| crystal | space group | system | functional | remark | result |
|---|---|---|---|---|---|
| hexagonal La2O3 | P-3m1 | Ge on La's site next to a vacancy of O, charge 0, spin 1/2, on the O site with 4 La at a mean 2.39 Å, about Cs symmetry, nucleus: O with 1 Ge at 1.91 Å and 3 La at 2.49 to 2.64 Å, 1.91 Å from the atom with the most spin, mean of 2 alike | r2SCAN on HSE06 geometries | this charge is never the stable one; in a test radical the isotropic part was over 25% off the all-electron value | ¹⁷O A_iso -9.87 MHz; anisotropic ¹⁷O hyperfine coupling constant b (A∥ = a + 2b) -8.01 MHz |
| perovskite BaTiO3 with 2 K for Ba and 2 Ta for Ti in 8 formula units | - | one quasi-random cell, stress-free, space group Cm, pseudocubic axes a ≤ b ≤ c | LDA | not checked against measurements; includes local shifts around the defects | average a-axis polar displacement of titanium atoms 0.070 Å; mean polar off-centring of titanium along the b axis 0.070 Å; average polar displacement of Ti along c 0.118 Å |
| AsH3 adsorbed on aminated monoclinic HfO2(001), with 3.8 bridging NH2 and 3.8 bridging OH per nm² | - | molecularly adsorbed at 0.95 per nm² | r2SCAN+rVV10 | the surface is metastable, as it has a lower form | Bader charge on the adsorbate (net, positive for electron loss) 0.04 e; VL shift upon adsorption -0.22 eV |
| B hopping along the Ir/TiN coincidence interface (Ir(111) ∥ TiN(111), Ti-terminated) | - | 16:13 coincidence cell, rotation angle 13.9°, TiN strained by 0.8% and 0.8% | RPBE | the same calculation in r2SCAN missed its lab check; an idealized interface | boron interstitial migration energy in the [-101] direction 2.14 eV; boron interstitial migration energy in the [1-21] direction 2.14 eV |
| CCCHO(a) → CCCO(a) + H(a) on the Rh(100) facet | - | - | harmonic transition-state theory on optB88-vdW//rev-vdW-DF2 | the same calculation in rev-vdW-DF2 missed its lab check on barriers | log10 k_fwd (s⁻¹) at 200 °C 5.4; log10 k_fwd (s⁻¹) at 300 °C 7.0; log10 k_fwd (s⁻¹) at 400 °C 8.1; log10 of the reverse rate constant in s⁻¹ at 300 °C, per site at unit coverages 5.7 |
| the product complex of the gas-phase protolysis WH2Cp2 + CH3SH → WH2(CH3S)Cp + CpH | - | singlet | PBE0-D3(BJ)//ωB97X-D3(BJ) | not checked against measurements | ΔH(298 K) relative to separated reactants 10.0 kJ/mol |
| (101) surface of α-cristobalite SiO2 with 4.9 Q³ silanols per nm² | - | reaction O-Ge(OMe)3* + Se(SiMe3)2 → O-Ge(OMe)2(Se(SiMe3))* + SiMe3(OMe) (ligand swap with a co-reactant; following O-H* + Ge(OMe)4 → O-Ge(OMe)3* + MeOH; the grafted Ge is bonded to one O of the surface), 1.63 nm² surface cell | r2SCAN+rVV10 | - | ε_HOMO of the product slab relative to the vacuum level after removal of any volatile product -6.31 eV; vacuum-referenced LUMO level of the slab after the step and desorption of any gaseous product -1.61 eV; Δμz per cell (z outward, surface after the step minus surface before, any gaseous product removed) 0.18 e Å |
| surface site with coordination number 5 on α-AlF3(01-12) | - | reaction Al* + F* + CH3COOH(g) → Al(CH3COO)* + HF(g) at a top Al atom (originally bonded to 5 F), surface unit cell of 1.92 nm² | RPBE//r2SCAN+rVV10 | not checked against measurements | reaction energy of the ligand's uptake -0.57 eV |